Simulation summary

| Compound | Case | Method | Remark | Result |
|---|---|---|---|---|
| F–Si(100)(2×1) with one Si–F bond per dimer atom | N atom (bonded to 2 C and Hf; N-C 1.45 Å, N-Hf 2.00 Å) of intact adsorbed HfCp(NMe2)3, coverage 0.85 per nm² | HSE06 ΔSCF on r²SCAN+rVV10 geometries | its lab check passed, but had no case like this; partly dissociated, with a bond stretched by over 18%; at best metastable, as a reacted form is lower | E_B(N 1s) (adsorbate-free surface E_vac = 0, calibrated to one experimental line) 403.97 eV |
| hydroxylated bixbyite In2O3(111), with 3.4 bridging OH per nm² | N atom (in C8H25HfN4; bonded to 2 C and Hf; one of 2 alike) of reacted Hf(NMe2)4 (turned into C8H25HfN4 (with H from the slab, on In and O)), coverage 0.56 per nm² | PBEsol ΔSCF on r²SCAN+rVV10 geometries | its lab check passed, but had no case like this; other products may be lower | E_B(N 1s) (adsorbate-free surface E_vac = 0, calibrated to one experimental line) 401.92 eV |
| F-terminated m-HfO2(-111) (18.3 F nm⁻²) | N atom (bonded to 2 C and Zr, and to Hf of the surface; one of 2 alike) of intact adsorbed Zr(NMe2)4, coverage 0.76 per nm² | PBEsol ΔSCF on r²SCAN+rVV10 geometries | its lab check passed, but had no case like this; the surface is metastable, as it has a lower form; a bond of the surface opens | E_B(N 1s) (adsorbate-free surface E_vac = 0, calibrated to one experimental line) 404.96 eV |
| hydroxylated β-Ga2O3(010) surface with 5.8 terminal and 5.8 bridging OH groups per nm² | N atom (in C6H18N3Ti; bonded to 2 C and Ti; one of 2 alike) of the adsorbed product of the step O-H* + Ti(NMe2)4 → O-Ti(NMe2)3* + HNMe2, coverage 0.73 per nm² | PBEsol ΔSCF on r²SCAN+rVV10 geometries | its lab check passed, but had no case like this; the product may have lower forms | E_B(N 1s) (adsorbate-free surface E_vac = 0, calibrated to one experimental line) 402.81 eV |
| bare GaN(10-10) | surface N atom (bonded to 3 Ga, and to Si of the adsorbate; level with the adsorbate-free surface's top heavy atom; one of 2 alike) beside reacted Si2H6 (split into H4Si2 (on N) and 2 × H (on Ga)), coverage 1.01 per nm² | r²SCAN ΔSCF on r²SCAN+rVV10 geometries | its lab check passed, but had no case like this; other products may be lower | E_B(N 1s) (adsorbate-free surface E_vac = 0, calibrated to one experimental line) 402.44 eV; binding energy offset of the nitrogen 1s photoemission peak from the substrate's own peak 0.65 eV; initial-state component of the N 1s binding energy shift with respect to the substrate line 0.32 eV; final-state relaxation term in BE(N 1s) − BE(substrate N 1s) 0.33 eV |
| TiN(111), with a full layer of NH in the places of the next N | surface N atom (bonded to 3 Ti, and to C of the adsorbate; 0.2 Å above the adsorbate-free surface's top heavy atom) beside intact adsorbed CO, coverage 1.08 per nm² | PBEsol ΔSCF on r²SCAN+rVV10 geometries | its lab check passed, but had no case like this; an idealized termination; a bond of the surface opens | N 1s binding energy (referenced to the Fermi level, calibrated to one measured line) 399.29 eV; binding energy offset of the nitrogen 1s photoemission peak from the substrate's own peak 1.86 eV |
| bare C54-TiSi2(001) | N atom (bonded to 2 C and Si; one of 3 alike) of intact adsorbed SiH(NMe2)3, coverage 0.64 per nm² | RPBE ΔSCF on r²SCAN+rVV10 geometries | its lab check passed, but had no case like this; the thin slab distorts; the surface is metastable, as it has a lower form; the hole is probably overscreened in this small cell | N 1s binding energy (referenced to the Fermi level, calibrated to one measured line) 399.41 eV |
| bare θ-TaN(0001), ending in Ta | N atom (in C4H12NSi; bonded to 2 C and Si, and to Ta of the surface) of reacted SiMe2(NMe2)2 (split into C4H12NSi (on Ta) and C2H6N (on Ta)), coverage 1.12 per nm² | PBEsol ΔSCF on r²SCAN+rVV10 geometries | its lab check passed, but had no case like this; the surface is metastable, as it has a lower form; other products may be lower | N 1s binding energy (referenced to the Fermi level, calibrated to one measured line) 399.22 eV; binding energy offset of the nitrogen 1s photoemission peak from the substrate's own peak 0.99 eV |
| OH-terminated amorphous InGaZnO4 (6.9 OH nm⁻²) | N atom (in C8H23N2Si; bonded to H, 2 C and Si; donating an H bond to O) of reacted SiH2(NEt2)2 (turned into C8H23N2Si (with H from the slab, on Ga and O)), coverage 0.43 per nm² | r²SCAN ΔSCF on r²SCAN+rVV10 geometries | its lab check passed, but had no case like this; one small patch, and a learned potential made the glass; the surface is metastable, as it has a lower form; other products may be lower | E_B(N 1s) (adsorbate-free surface E_vac = 0, calibrated to one experimental line) 404.39 eV |
| W(110) (clean surface) | N atom (bonded to 2 C and Ti, and to W of the surface; one of 3 alike) of intact adsorbed Ti(NMe2)4, coverage 0.88 per nm² | RPBE ΔSCF on r²SCAN+rVV10 geometries | its lab check passed, but had no case like this; at best metastable, as a reacted form is lower | N 1s binding energy (referenced to the Fermi level, calibrated to one measured line) 398.66 eV |
| clean (0001) surface of β-Si3N4 | N atom (bonded to H, C and Si, and to Si of the surface; donating an H bond to N; N-C 1.56 Å, N-Si 1.93 Å, N-surface Si 1.86 Å) of intact adsorbed SiH2(NHtBu)2, coverage 0.67 per nm² | HSE06 ΔSCF on r²SCAN+rVV10 geometries | its lab check passed, but had no case like this; the surface is metastable, as it has a lower form; partly dissociated, with a bond stretched by over 18%; at best metastable, as a reacted form is lower | E_B(N 1s) (adsorbate-free surface E_vac = 0, calibrated to one experimental line) 404.79 eV; binding energy offset of the nitrogen 1s photoemission peak from the substrate's own peak 2.13 eV |
| hydroxyl-covered monoclinic ZrO2(-111) with a bridging OH density of 4.5 × 10¹⁴ cm⁻² | N atom (bonded to 2 H and N, and to Zr of the surface) of intact adsorbed N2H4, coverage 0.75 per nm² | PBEsol ΔSCF on r²SCAN+rVV10 geometries | its lab check passed, but had no case like this | E_B(N 1s) (adsorbate-free surface E_vac = 0, calibrated to one experimental line) 405.48 eV |